Zr12C6As2PSe3 (space group P-62m) by SevenNet-0 (machine-learned potential) => transverse sound velocity vt of the polycrystalline aggregate 3.267 km/s, Debye temperature from elastic constants 425.9 K
Ta6PdPt (space group Pm-3) by DFT (PBEsol) => transverse sound velocity vt of the polycrystalline aggregate 2.409 km/s, Debye temperature from elastic constants 312.6 K
GaAl3Ba2Se8 (space group No. 6) by DFT (r2SCAN) => transverse sound velocity vt of the polycrystalline aggregate 2.036 km/s, Debye temperature from elastic constants 218.5 K
Al4AsP3 (space group No. 221) by SevenNet-0 (machine-learned potential) => transverse sound velocity vt of the polycrystalline aggregate 4.138 km/s, Debye temperature from elastic constants 534.7 K
Zn3Mg2SSe4 (space group No. 1) by PET-MAD-S 1.6 (machine-learned potential) => transverse sound velocity vt of the polycrystalline aggregate 2.422 km/s, Debye temperature from elastic constants 282.0 K
Zn2Cd3Te3Se2 (space group No. 8) by DFT (PBEsol) => transverse sound velocity vt of the polycrystalline aggregate 1.760 km/s, Debye temperature from elastic constants 191.4 K, harmonic mean of the directional hole effective masses 0.148 m_e
FeW2MoS4 (space group No. 2) by MACE-MPA-0 (machine-learned potential) => transverse sound velocity vt of the polycrystalline aggregate 2.315 km/s, Debye temperature from elastic constants 300.1 K
PdNi2PtGe2Si2 (space group No. 107) by PET-OMat-S (machine-learned potential) => transverse sound velocity vt of the polycrystalline aggregate 2.187 km/s, Debye temperature from elastic constants 304.0 K